## Ru2RhCoAl4 in Cmmm
DFT (PBE) results
average DOS within approximately ±0.4 eV of the Fermi level: 0.482 states/eV per atom